{"compound": "Ta-site Bi in amorphous Ru₃₇Ta₃₇N₂₆", "system": "mean value over the sites sampled", "method": "RPBE on r2SCAN geometries", "remark": "not checked against measurements; a learned potential made the glass; only 2 sites gave a value; sites were chosen for an easy hop of the host's atom", "barrier to hop into a neighbouring Ta vacancy [eV]": 0.65}